First-principles data

twofold-coordinated O with a dangling bond (bonded to two Hf) near the a-HfO2/monolayer-WSe2 interface, 1.6 Å into the amorphous HfO2 from interface 1 by r²SCAN+rVV10 (remark: one site in one model; shallow levels aren't counted) -> q (stable for all EF in the 1L-WSe2 gap) -1 e